Simulation summary

Pa2 S5 (space group C2/c) by r²SCAN with spin–orbit coupling → r2SCAN Eg w/ SOC 0.39 eV
H1 I1 Se1 U1 (space group R3m) by r²SCAN+rVV10 → saturation magnetization 0.24 T
Ca2 Pt1 Sn1 (space group P21/m) by r2SCAN → Vzz at the Sn nucleus 5.15 ×10²¹ V/m², EFG asymmetry parameter η at the Sn site 0.29
Si1 Y1 (space group Cmcm) by r2SCAN → L* value 71, CIELAB red-green coordinate a* 0.00, colour coordinate b* -2, metric chroma C*ab 2
Ba1 O5 Ti2 (space group Pnma) by r2SCAN → elastic stiffness constant C11 112 GPa, elastic stiffness constant C12 85.1 GPa, elastic stiffness constant C13 72.3 GPa, elastic stiffness constant C22 243 GPa, elastic stiffness constant C23 101 GPa, elastic stiffness constant C33 173 GPa
Y5Sc4Pd4 (space group I4/m) by r2SCAN → V/N 24 A^3/atom
Ba1 Cu2 In5 (space group Immm) by r2SCAN → L* value 87, CIELAB red-green coordinate a* -1, colour coordinate b* 3, metric chroma C*ab 3
TiCoRuSn (space group F-43m) by r2SCAN → abs. cross section per particle volume (small sphere in water, 400–700 nm) 6.5 μm²/μm³, abs. cross section per particle volume (small sphere in water, 700–1350 nm) 3.5 μm²/μm³
Ag1 Ca2 Si2 (space group C2/m) by r2SCAN → unscreened Drude plasma frequency ħω_p 3.17 eV, smallest principal Drude plasma energy ħω_p 2.23 eV, lowest plasmon energy ħω_pl 13.39 eV, fraction of incident sunlight absorbed by an opaque specimen 57 %, visible transmittance T_vis at a film thickness of 10 nm 31 %, width of the photon-energy range with hyperbolic dispersion 0.05 eV
Ag1 Cu2 Ga1 S4 (space group I-42m) by r2SCAN → elastic stiffness constant C11 92.1 GPa, elastic stiffness constant C12 79.6 GPa, elastic stiffness constant C13 71.6 GPa, elastic stiffness constant C33 91.8 GPa, elastic stiffness constant C44 25.2 GPa, elastic stiffness constant C66 35.9 GPa
MnBO3 (space group P-1) by r²SCAN+U → formation energy relative to the convex hull 12 meV per atom, mass per unit volume 4.14 g/cm3
zircon TbVO4 by r2SCAN → NN V–O separation 1.71 Å, NN Tb–O separation 2.32 Å